| crystal | case | method | remark | total in-plane IR intensity per cell (both components added) [km/mol] |
|---|---|---|---|---|
| (101)-oriented alpha-cristobalite SiO₂ with 4.9 Q3 Si-OH surface sites per nm² | band of the Si-O stretch of OH bonded to Si (mixed with the bend of OH bonded to Si; motion of the slab's own bonds; 5 modes per cell) at the reacting site before the step O-H* + Si(nPr)Cl3 → O-Si(nPr)Cl2* + HCl, 1.6 nm² cell | DFT-PBEsol | not checked against measurements; rough, from few k-points | 610 |